First-principles data

| Crystal | System | Functional | Remark | Quadrupolar coupling constant C_Q of ¹¹⁵In [MHz] | Spin density integrated over the atom's Voronoi cell [electrons] |
|---|---|---|---|---|---|
| c-In2O3 | C_O, charge +3, spin 1/2, about C1 symmetry, nucleus: In with 3 O at 2.01 to 2.32 Å and 1 C at 2.12 Å, with the most spin | r2SCAN on HSE06 geometries | this charge is never the stable one | 308 | 0.232 |